Simulation summary

r2SCAN+rVV10 run on C7H9FO2 (C2/c) finished: average Bader charge of C = 0.34 e, average Bader charge of H = 0.08 e, average Bader charge of O = -1.20 e, average Bader charge of F = -0.68 e
r2SCAN run on FrAuSn2 (Cmcm) finished: unscreened Drude plasma energy = 2.93 eV, lowest principal unscreened plasma frequency = 0.69 eV, ħω of the lowest plasmon = 8.48 eV, interband threshold energy Eib = 0.32 eV, αs (opaque sample) = 55 %, daylight transmittance of a 10 nm film = 31 %